Calculated properties

At the PBEsol level, rhombohedral scandium aluminum nitride (Sc₃Al₂N₅) [R3̄m, rhombohedral] (+2% biaxial strain in the (0001) plane) shows an average volume per atom of 10.3 Å^3/atom. At the HSE06 level, tetragonal titanium zirconium niobium silicide (TiZrNb₂Si₂) [I4mm, tetragonal] shows a lowest ω_opt(Γ) (< 0 if imaginary) of 144.4 cm⁻¹.